{"formula": "Rb2LiNbO4", "sg": "Cmc2_1", "xc": "r2SCAN", "volume [A^3/atom]": 18.4}
{"formula": "SrBe2Br6", "sg": "C2/m", "xc": "HSE06", "calculated band gap Eg [eV]": 5.17}
{"formula": "RbAsF6", "sg": "R-3", "xc": "r2SCAN", "static relative permittivity": 4.6}
{"formula": "Zr3TiO8", "sg": "Fmm2", "xc": "r2SCAN", "volume [A^3/atom]": 11.1}
{"formula": "Pb2ZrTiO6", "sg": "P4mm", "xc": "a calculation of effective masses (r2SCAN on HSE06's structure, without spin-orbit coupling)", "average hole effective mass (r2SCAN) [m₀]": 0.60, "electron density-of-states effective mass [m₀]": 2.16, "m*e along the lightest axis [m₀]": 0.67, "splitting between the lowest and next conduction bands at the conduction band minimum [eV]": 1.56, "hole density-of-states effective mass [m₀]": 1.06, "effective hole mass mh* along the direction of smallest mass [m₀]": 0.47}
{"formula": "Tl2SnI4", "sg": "Pbam", "xc": "r2SCAN+rVV10", "mean refractive index change per unit pressure [10⁻³ per GPa]": 80.98, "maximum stress-optic coefficient [per TPa]": 157.2, "max. AOFM for longitudinal acoustic waves [10⁻¹⁵ s³/kg]": 516.6, "maximum Brillouin figure of merit n⁷p²/(ρv) [10⁻⁹ m² s/kg]": 4700.6}
{"formula": "LiZnF3", "sg": "R3c", "xc": "r2SCAN", "average electron effective mass [m₀]": 0.56}
{"formula": "Y2MgAgPb2", "sg": "Immm", "case": "no spin", "xc": "r2SCAN", "density ρ [g/cm3]": 7.81, "electronic DOS g(EF) [per eV per atom]": 0.456}